| Crystal | System | Method | Remark | C_Q(¹¹⁵In) [MHz] |
|---|---|---|---|---|
| amorphous 4:1:1 indium-gallium-zinc oxide | In atom (bonded to 4 O and 1 H; to 5 O without the defect; 1.99 Å from the defect) at an O vacancy with one H 2.5 Å away (charge -1; as H on metal; the missing O was bonded to 4 In; the metals nearest to the vacant site are In at 1.9 Å, In at 2.0 Å, In at 2.0 Å, In at 2.4 Å and In at 3.7 Å) | LAK on r2SCAN geometries | such values missed their lab check, which had only other elements; a learned potential made the glass; the structure isn't a minimum in HSE06; it may ionize in a larger cell; metals trap two of the electrons, and in HSE06 such forms are almost never as stable as charge +1; includes a lasting rearrangement of the glass | 276 |